DFT results

Within r2SCAN+U, NiZnP2O7 in P-1 is found to have a stiffness coefficient c11 of 132 GPa, a stiffness coefficient c12 of 104 GPa, a stiffness coefficient c13 of 89.0 GPa, a stiffness coefficient c22 of 265 GPa, a stiffness coefficient c23 of 99.6 GPa and a stiffness coefficient c33 of 199 GPa. C12H8AgN3O3S in P-1 was studied in r2SCAN+rVV10, where its stiffness coefficient c24 equals -1.5 GPa, its stiffness coefficient c25 equals 0.6 GPa, its stiffness coefficient c26 equals 3.0 GPa, its stiffness coefficient c34 equals -0.8 GPa, its stiffness coefficient c35 equals 6.6 GPa and its stiffness coefficient c36 equals 3.1 GPa. Within r2SCAN, AuCaAs in P6_3/mmc is found to have a stiffness coefficient c11 of 158 GPa, a stiffness coefficient c12 of 89.1 GPa, a stiffness coefficient c13 of 26.2 GPa, a stiffness coefficient c33 of 84.0 GPa and a stiffness coefficient c44 of 24.2 GPa. SnIn2Ba8 in C2/m was studied in r2SCAN, where its stiffness coefficient c46 equals -0.7 GPa. Within r2SCAN, PdKF3 in Pm-3m is found to have a stiffness coefficient c11 of 160 GPa, a stiffness coefficient c12 of 33.3 GPa and a stiffness coefficient c44 of 13.4 GPa. Ga2PdDy in Cmcm was studied in r2SCAN, where its stiffness coefficient c11 equals 189 GPa, its stiffness coefficient c12 equals 68.9 GPa, its stiffness coefficient c13 equals 96.0 GPa, its stiffness coefficient c22 equals 187 GPa, its stiffness coefficient c23 equals 63.3 GPa and its stiffness coefficient c33 equals 155 GPa. Within r2SCAN, Sr3TeO6 (strontium orthotellurate) in P2_1/c is found to have a stiffness coefficient c44 of 55.8 GPa, a stiffness coefficient c55 of 47.7 GPa, a stiffness coefficient c66 of 66.2 GPa, a stiffness coefficient c15 of -1.4 GPa, a stiffness coefficient c25 of 14.9 GPa and a stiffness coefficient c35 of -17.3 GPa. Within r2SCAN, Rh5LaSb2 in Immm is found to have a stiffness coefficient c44 of 38.4 GPa, a stiffness coefficient c55 of 85.7 GPa and a stiffness coefficient c66 of 41.6 GPa.